With BEEF-vdW, we obtain for Sb2CrO2Te3 (space group I4/mmm) a V/N of 22.4 Å³/atom.
Calculations on AgSc$_{2}$AsSe$_{2}$ (space group I$\bar{4}$m2, tetragonal) (uniaxially strained by +1% along [100]) with DD-r2SCANH yield a calculated minimum direct band gap of 2.671 eV.